When Zn3Ga2Al3 [Immm] is calculated with r²SCAN, the number of electrons in occupied 3d states per Zn atom is 9.9, the mean energy of the filled zinc 3d states measured from the Fermi level is -7.96 eV, the number of electrons in occupied 4s states per Ga atom is 1.2, the mean energy of the filled gallium 4s states measured from the Fermi level is -5.88 eV, the number of electrons in occupied 4p states per Ga atom is 2.2 and the mean energy of the filled gallium 4p states measured from the Fermi level is -4.60 eV.